| compound | symmetry | system | functional | remark | E_vac − E_CBM [eV] |
|---|---|---|---|---|---|
| (100)-oriented Mg2Cd2ZnS5 surface | Imm2, #44 | 4.0 Å film | r2SCAN+D3(BJ)-ATM | - | 3.3 |
| (010)-oriented SrCrMn2F8 surface | Cmmm, #65 | 11.1 Å film | r2SCAN+rVV10 | not the ground state | 2.9 |
| Cu2CdGeS4 | I-42m | (100) surface, 8.2 Å film | DFT-PBEsol | - | 5.0 |
| Hf3S2SeTe3 | P31m, #157 | sheet, 3 layers | r2SCAN+D3(BJ) | - | 4.7 |
| GeI2 (germanium diiodide) | P-3m1, #164 | sheet, 1 layer | DFT-HSE06 | - | 3.5 |
| (100)-oriented gamma-tellurium dioxide surface | - | 4.3 Å film | DFT-PBEsol | - | 2.6 |
| HfSn2S2Se4 | C2/m, #12 | sheet, 1 layer | rVV10 | - | 5.8 |
| YZnPS | - | Se substituting for S in a sheet, 1 in 8 | HISS | doubtful | 4.9 |
| KP | P212121 | (100) surface, 12.0 Å film | SCAN | - | 2.4 |
| (100)-oriented AgNbSe3 surface | Cmcm, #63 | 6.9 Å film | DFT-r2SCAN | - | 5.1 |
| (11-20)-oriented GaAl3P2As2 surface | P3m1, #156 | 5.9 Å film | DFT (LDA) | - | 4.6 |
| BiRhO3 | Pnma | (001) surface, 10.6 Å film | DFT-PBEsol | doubtful: the cells may differ in a second way, such as a distortion that only some of them made, so their differences needn't come from the stated change | 4.4 |
| (001)-oriented Y6NiBr10 surface | P-1, #2 | 8.3 Å film | PBEsol+U | - | 3.5 |
| (001)-oriented VNbO4 surface | P2/c, #13 | 10.0 Å film | DFT-HSE06 | - | 3.8 |
| MgCd2Cl6 | - | neutral Cl vacancy (V_Cl) (next to 1 Cd and 2 Mg) in a sheet, 27-atom cell | DFT-r2SCAN | doubtful | 4.3 |
| MgSnSi2O6 | - | sheet | HSEsol | doubtful | 0.7 |
| (110)-oriented Pb3SeTe2 surface | P4/nmm, #129 | 9.6 Å film | DFT-r2SCAN | - | 3.7 |
| (100)-oriented LaAgO surface | P4/nmm, #129 | 8.0 Å film | HISS+SOC | - | 2.4 |
| (100)-oriented Zn2GaPN4 surface | I-4, #82 | 6.7 Å film | HSEsol | doubtful: the cell's symmetry or starting geometry may have kept it from a lower structure | 5.5 |
| (11-20)-oriented SrPdTe surface | P-6m2, #187 | 9.2 Å film | DFT-r2SCAN | - | 3.0 |
| MoSSe | Pmmn, #59 | sheet, 2 layers | r2SCAN+D3(BJ) | - | 4.2 |
| CaSiN2 (calcium silicon nitride) | I-42d, #122 | (110) slab, 7.4 Å film | MS1 | - | 1.4 |
| (100)-oriented Na2TlPS4 surface | I-42m, #121 | 3.5 Å film | DFT-HSE06 | - | 3.4 |
| In3Ga2P2As3 | Cm | (010) surface, 4.1 Å film | DFT-r2SCAN | - | 3.5 |